With hybrid DFT (HSE06), we obtain for W on In's site with added H near the interface of amorphous Al2O3 on bixbyite In2O3(001) (0.9 Å into the bixbyite In2O3 from interface 1) (remark: one site in one model; shallow levels aren't counted; the passivant doesn't stay bonded at the defect; its depth differs with its charge) a most stable charge state for EF at the bixbyite In2O3 VBM of 4 e and a charge state of lowest formation energy with EF at the CBM of In2O3 in the bixbyite structure of 3 e.